First-principles data

Crystal; Symmetry; Method; Calculated bandgap [eV]
Zn2CdMg3Te6; P3m1; HSE06@PBE; 2.0